First-principles data

crystal, symmetry, functional, mean electron effective mass [m_e]
InI2Br, P1, r2SCAN+rVV10, 1.20
K2TlCdCl5, Immm, r2SCAN+rVV10, 1.60
Cs3Nb2Cl9, P6_3/mmc, r2SCAN+rVV10, 32.00
KNa2IrCl6, R3, r2SCAN+rVV10, 8.10
LaZnGeBr, R-3m, r2SCAN+rVV10, 0.60
MnSiO3 clinopyroxene, -, r2SCAN+U, 0.46
BaFe(CO3)2, P-1, r2SCAN+U, 18.00
Mg2CdTe3, Cc, r2SCAN+rVV10, 0.19